Computed values

Sc6Se5S(010) surface (C2/m, no. 12), 17.1 Å film; r2SCAN+D3(BJ); average DOS within approximately ±0.2 eV of the Fermi level: 0.280 states/eV per atom
ThPtAl intermetallic (P31m, no. 157), point defect V(Pt)^{0} (6-fold site), 54-atom cell; r2SCAN; average outward breathing displacement of the defect's nearest neighbours: -0.010 angstrom; largest atomic shift in the host crystal: 0.105 angstrom
PdIn2 intermetallic (Fddd, no. 70), (010) surface, 7.4 Å film; PET-OMAD-S (machine-learned potential); E_surf: 0.9 J/m²
ZnCdGa intermetallic (P4/nmm, no. 129); PBEsol; average DOS within approximately ±0.4 eV of the Fermi level: 0.341 states/eV per atom
PtPd3Te8 (C2/m); HSE06+D3(BJ); theoretical bandgap energy: 0.0 eV
BaMg2Au intermetallic, (001) film, about 13 Å thick (on the ordered crystal's own axes), with Cd for the outermost Mg; SG4; average DOS within approximately ±0.2 eV of the Fermi level: 0.618 states/eV per atom
LiPoO2Br(001) surface (P21/m, no. 11), 7.2 Å film; HSE06; E_surf: 0.8 J/m²
ZrNb7Ni (Imm2); r2SCAN+rVV10 (remark: doubtful: it includes the strain energy of another functional's geometry); formation energy referenced to the I4/mmm phases of Zr8Ni and Nb8Ni: 33.85 meV per atom
In2GaAl3Sb6 (P-4m2), neutral Sb vacancy (site 1 of 3), 24-atom cell; r2SCAN; average outward breathing displacement of the defect's nearest neighbours: -0.255 angstrom; largest atomic shift in the host crystal: 0.947 angstrom
lanthanum titanium oxide (LaTiO3) (R-3c, no. 167), point defect N(O), 1 in 18; LDA; average DOS within approximately ±0.4 eV of the Fermi level: 0.406 states/eV per atom
Pt2CuAl3 intermetallic (P-4m2, no. 115); HSE06; average DOS within approximately ±0.4 eV of the Fermi level: 0.319 states/eV per atom
ordered Mg0.25Zn0.75S0.5Se0.5 (P3m1, no. 156), point defect Ag(Zn) (site 4 of 6), 1 in 18; DD-RSH-CAM (remark: doubtful); net μ_spin per cell: 0.000 Bohr magnetons; largest single-site spin moment (m_max): 0.000 Bohr magnetons
Ta2NbAsP2(010) surface (Amm2, no. 38), 5.0 Å film; HSE06; theoretical bandgap energy: 0.0 eV
indium gallium aluminum arsenide (InGaAlAs3) (P3m1, no. 156), (11-20) surface, 6.2 Å film; PBEsol; E_surf: 0.7 J/m²
TiCoPdGa intermetallic (I-4m2, no. 119); r2SCAN; average DOS within approximately ±0.4 eV of the Fermi level: 0.517 states/eV per atom
InAl2B2As5(010) surface (Cm, no. 8), 3.8 Å film; HSE06; ionization energy: 5.8 eV